Computed values

Within r2SCAN+rVV10, rhombohedral Ba₂AgO₂Br (R3̄m, No. 166) is found to have an effective mass of conduction electrons within the a–b plane of 0.84 m_e and a me*[001] of 3.2 m_e.

MnP2O7 (P63/m) was studied in r2SCAN+U, where its effective mass of conduction electrons within the a–b plane equals 11 m_e and its me*[001] equals 2.3 m_e.

Within r2SCAN+rVV10, orthorhombic RbPSeS₂ (Immm, No. 71) is found to have a me*[001] of 0.67 m_e, a me* along a of 0.73 m_e and an electron m* (∥ b) of 1.7 m_e.

triclinic C₁₁H₁₆N₄O₂S (P1̄, No. 2) was studied in r2SCAN+rVV10, where its electron effective mass at 11° from [011] equals 10 m_e and its effective mass of conduction electrons along a direction inclined 28° to the reciprocal lattice vector a* equals 36 m_e.

Within r2SCAN+rVV10, triclinic C₁₇H₁₃Cl₂NO₄ (P1̄, No. 2) is found to have an electron effective mass at 10° from [110] of 4.0 m_e, an electron effective mass at 30° from [11̄1] of 19 m_e and an electron effective mass at 8° from [011] of 43 m_e.

tetragonal Au₄SiP₈ (I4₁/a, No. 88) was studied in r²SCAN, where its effective mass of conduction electrons within the a–b plane equals 0.35 m_e and its me*[001] equals 0.38 m_e.

CsCeTiS4 (P21/m) was studied in r2SCAN+rVV10, where its electron m* (∥ b) equals 23 m_e and its me* along a equals 24 m_e.

monoclinic NiAuF₆ (C2/c, No. 15) was studied in r2SCAN+U, where its electron effective mass at 16° from [101̄] equals 1.0 m_e, its electron effective mass at 19° from [101] equals 2.9 m_e and its electron m* (∥ b) equals 10 m_e.

Within r²SCAN, monoclinic Li₃TbHo₂Se₆ (C2/m, No. 12) is found to have a me* along a of 0.41 m_e, an electron m* (∥ b) of 0.41 m_e and an out-of-plane (⊥ ab) electron effective mass m* of 0.54 m_e.

Within r2SCAN+U, rhombohedral LiMnCl₃ (R3̄, No. 148) is found to have an effective mass of conduction electrons within the a–b plane of 2.8 m_e.

Within r2SCAN+rVV10, trigonal Cs₂TlSb₂Cl₉ (P3̄m1, No. 164) is found to have an effective mass of conduction electrons within the a–b plane of 0.79 m_e and a me*[001] of 0.62 m_e.

Within r2SCAN+rVV10, tetragonal Rb₂MgGeTe₄ (I4̄2m, No. 121) is found to have an effective mass of conduction electrons within the a–b plane of 0.39 m_e and a me*[001] of 0.48 m_e.

La3O3(PO4) (C2/m) was studied in r²SCAN, where its electron effective mass me* at 5° from a equals 0.98 m_e, its electron m* (∥ b) equals 0.99 m_e and its electron effective mass me* at 5° from the (001) normal equals 1.1 m_e.

Within r2SCAN+rVV10, rhombohedral K₃Sm₃HfS₈ (R3̄m, No. 166) is found to have an effective mass of conduction electrons within the a–b plane of 0.47 m_e and a me*[001] of 1.7 m_e.

Within r²SCAN, orthorhombic LaCeTaN₄ (Cmcm, No. 63) is found to have a me* along a of 0.24 m_e and a me*[001] of 0.25 m_e.

Within r2SCAN+rVV10, orthorhombic Rb₂MgSe₂ (Ibam, No. 72) is found to have a me*[001] of 0.27 m_e, a me* along a of 0.27 m_e and an electron m* (∥ b) of 0.30 m_e.

trigonal ordered Rb₀.₅K₀.₅ZnAs₀.₅P₀.₅ (P3m1, No. 156) was studied in r2SCAN+rVV10, where its effective mass of conduction electrons within the a–b plane equals 0.12 m_e and its me*[001] equals 0.28 m_e.

Within r2SCAN+rVV10, Nb3SI3Cl4 (P3m1) is found to have an effective mass of conduction electrons within the a–b plane of 3.6 m_e and a me*[001] of 1.7 m_e.

K11Cd2Sb5 (P-1) was studied in r2SCAN+rVV10, where its effective mass of conduction electrons along a direction inclined 18° to the reciprocal lattice vector a* equals 0.16 m_e and its electron effective mass perpendicular to that direction equals 0.22 m_e.

Within r2SCAN+rVV10, monoclinic C₇H₇NO₄S (P2₁/c, No. 14) is found to have an effective mass of conduction electrons along a direction inclined 28° to the reciprocal lattice vector a* of 3.2 m_e, an electron effective mass at 8° from [101̄] of 11 m_e and an electron m* (∥ b) of 20 m_e.

orthorhombic KAgUS₃ (Cmcm, No. 63) was studied in r2SCAN+rVV10, where its me*[001] equals 1.2 m_e and its me* along a equals 4.4 m_e.

Within r2SCAN+U+rVV10, trigonal Fe₂SnBr₆Cl₂ (P3̄, No. 147) is found to have an effective mass of conduction electrons within the a–b plane of 5.7 m_e.

orthorhombic NaAlOS (Pmc2₁, No. 26) was studied in r²SCAN, where its me* along a equals 0.34 m_e, its electron m* (∥ b) equals 0.37 m_e and its me*[001] equals 0.39 m_e.

Within r2SCAN+rVV10, monoclinic C₂₂H₁₄Cl₂F₄N₆O₂Zn (C2, No. 5) is found to have a me* along a of 2.8 m_e and an electron m* (∥ b) of 14 m_e.